When VIrBe4 (space group F-43m, #216) is calculated with DFT-PBEsol, the energy of formation is -0.48 eV per atom.
When InSbTe3 (space group R3m, #160) is calculated with rev-vdW-DF2, the energy of formation is -0.18 eV per atom.